## PtCl₂(CO)₂* → PtCl(CO)₂* + Cl* on Si-terminated PtSi(011) (b < a < c) with 17.7 Pt nm⁻² preadsorbed, surface cell area 1.58 nm²
harmonic transition-state theory on r2SCAN+rVV10//rev-vdW-DF2 results
remark: the same calculation in rev-vdW-DF2 missed its lab check on clean surfaces' barriers; the surface itself rearranges; may be too fast, as any rise to the separated fragments isn't counted
log10 of the reaction probability per collision from the gas (300 °C): 0.0

## a-In–Ga–Zn–O with cation ratio In:Ga:Zn = 1:1:2, Zn atom (bonded to 4 O; 3.53 Å from the defect) at an O vacancy holding one H (charge -1; as H on metal; the missing O was bonded to 1 In, 1 Ga and 2 Zn; nearest metals In at 2.0 Å, Zn at 2.0 Å, Zn at 2.1 Å, Ga at 2.2 Å and Zn at 3.4 Å)
LAK on r2SCAN geometries results
remark: such values missed their lab check; a learned potential made the glass; metals trap two of the electrons, and in HSE06 such forms are almost never as stable as charge +1; the sign means little, as η is near 1
quadrupole coupling C_Q of ⁶⁷Zn: 12.3 MHz

## amorphous In-Ga-O with In:Ga = 2:1, O atom (bonded to 4 In; 3.88 Å from the defect) at interstitial H (charge +1; as a hydroxyl; nearest metals Ga at 2.3 Å, In at 2.4 Å, Ga at 2.6 Å, In at 3.0 Å and In at 3.4 Å)
r²SCAN results
remark: not checked against measurements; a learned potential made the glass; without the cell's charged background, about 0.2 eV higher per unit of positive charge; with the core hole its sign may differ
initial-state O 1s binding-energy shift (relative to its element's mean in the defect-free film): -0.28 eV
initial-state O 1s binding-energy shift (relative to the same atom without the defect): 0.06 eV

## AuAl₂ (Fm3̄m, no. 225), freestanding 0.64 nm (110) film, 3-layer slab
RPBE on rescaled r2SCAN geometries results
remark: not checked against measurements
excess energy over the bulk crystal (0 K): 0.370 eV/atom
excess energy per nominal surface area (0 K): 1.02 J/m²

## Au (Fm3̄m, no. 225), freestanding 1.19 nm (111) film, 5-atomic-layer slab, ordered H adsorption on the top side at a coverage of 6.8 × 10¹⁴ atoms/cm², conduction along [101̄] at 300 K
RPBE on rescaled r2SCAN geometries results
remark: not checked against measurements
ballistic conductance per width: 9.74 G₀/nm
ballistic conductance per cross-sectional area: 0.622 ×10¹⁵ S/m²
ratio to the bulk's ballistic conductance per area: 0.713
ratio to the bulk's conductivity (at the same constant relaxation time): 0.557
ratio to the clean film's ballistic conductance (along the same crystal direction): 0.687

## a Si dangling bond (backed by three Si) with B in place of the Si near the interface of HfO2 on Si(001), 0.7 Å into the Si from interface 2, the lower (001) face of Si against HfO2
HSE06 results
remark: one site in one model
net spin moment (charge state -2): 0.00 μB
length of the B atom's shortest bond, to Si (charge state -2): 2.015 Å
intrinsic atomic orbital (IAO) charge of the B atom (charge state -2): -1.01 e

## silanol-terminated SiO₂ (α-cristobalite, (101) face) with 4.9 single ≡Si–OH sites per nm², Si atom (in a molecule with no bond to the surface; bonded to O and 3 C) of intact adsorbed SiMe3(OH), surface coverage 0.61 nm⁻²
r2SCAN ΔSCF on r2SCAN+rVV10 geometries results
remark: not checked against measurements
core-level Si 2p3/2 binding-energy shift (relative to Si bonded to O and 3 C in gaseous SiMe3(OH)): 0.15 eV
initial-state part of the Si 2p3/2 shift (relative to Si bonded to O and 3 C in gaseous SiMe3(OH)): 0.78 eV
final-state (screening) part of the Si 2p3/2 shift (relative to Si bonded to O and 3 C in gaseous SiMe3(OH)): -0.63 eV

## Pb-doped ZnO (P63mc, 1.39% of Zn sites substituted, 5.9×10²⁰ cm⁻³), neutral dopants on a regular lattice, r2SCAN cell of the dopant-free crystal, SOC off
r²SCAN results
remark: not checked against measurements; one dopant per cell can't show mixed charge states
number of free carriers per dopant in the host's bands: 0.00

## WO₃ in the amorphous state, reaction W-O + H2O → W-OH + H-O of one molecule with one W-O bond, at one 1.69 Å bond picked as typical, with the attacked W bonded to 5 O, and the leaving O to 1 W, in the product
r2SCAN+rVV10 results
remark: a learned potential made the glass; its cells are open ones, with large voids; the attacked bond doesn't fully break
distance from the attacked W to the leaving O: 1.88 Å
distance from the attacked W to the molecule's O: 1.93 Å
distance from the molecule's O to the transferred H: 2.15 Å
distance from the leaving O to the transferred H: 0.97 Å

## alpha-Al₂O₃ (R3̄c, no. 167), carbon–lanthanum complex (C_Al–La_Al), charge +2, C1 symmetry, local vibrational mode: the 2nd highest of 3
r²SCAN results
share of the mode's kinetic energy (on the defect's C): 0.75
share of the mode's kinetic energy (on an O 1.30 Å from the defect's C): 0.12
share of the mode's kinetic energy (on an O 1.29 Å from the defect's C, the higher in share of 2 such): 0.08
share of the mode's kinetic energy (on an O 1.29 Å from the defect's C, the lower in share of 2 such): 0.03
angle of the motion from the c axis (for the defect's C): 88 degrees

## gas-phase ion-pair formation e⁻ + Pd(OH)(Me-amd) → Pd(Me-amd)⁺ + OH⁻ + e⁻, Me-amd: N,N'-dimethylacetamidinato
B2GP-PLYP-D3(BJ)//ωB97X-D3(BJ) results
remark: not checked against measurements
thermochemical threshold energy at 0 K: 7.69 eV

## nitrogen interstitial in the subsurface region of Al₃Ti(110) (Al-terminated), N adlayer at 5.7 at./nm² (4 at./cell), most weakly held atom buried at its energetically preferred site 2.15–5 Å down, rest of the layer still on the surface
RPBE on rescaled rev-vdW-DF2 geometries results
remark: the same calculation in rev-vdW-DF2 missed its lab check on pure metals
energy relative to N on the surface: 0.43 eV